NbTiSi2 (Pmn21); DFT-LDA; density of states within about 0.2 eV of the Fermi level: 0.532 states/eV per atom
Ta6As5P (P-62m); WC; density of states within about 0.4 eV of the Fermi level: 0.185 states/eV per atom